Formula  Symmetry  System  Functional  Remark  Ideal shear strength (first peak of the true stress) [GPa]
In2O3  Ia-3  bixbyite-type, (011)[11-1] shear, remaining stresses relaxed  RPBE  the same calculation in r2SCAN missed its lab check; earlier instabilities weren't tested  9.77